First-principles data

NiPtCo in P-6m2, #187 | LDA | calculated band gap: 0.00 eV